First-principles data

H/Si(111) at 1 ML on top Si sites with 7.8 H atoms per nm² swapped for F, one impact of a neutral 25 eV Ar atom, normal incidence at 0 K, aimed 0.1 Å off the highest Si, the path missing an F 1.6 Å above the top by 0.10 Å and a top-level Si by 0.10 Å, when the force on the projectile is largest
functional: r²SCAN molecular dynamics
remark: one trajectory, not a mean
force on the incident particle: 32.9 eV/Å
distance between the projectile and the nearest F atom: 1.52 Å
signed depth of the projectile from the uppermost host atom (positive downward): -2.78 Å
kinetic energy of the projectile: 6.63 eV

MgO(100) surface without adsorbates, one impact of a neutral 50 eV Ar atom, incident along the normal, on a line that passes 1.09 Å from O at the top and 1.11 Å from Mg at the top, slab at 0 K, at the moment of the greatest force on the projectile
functional: r²SCAN molecular dynamics
remark: one trajectory, not a mean
force on the incident particle: 41.3 eV/Å
distance between the projectile and the nearest Mg atom: 1.52 Å
signed depth of the projectile from the uppermost host atom (positive downward): -0.77 Å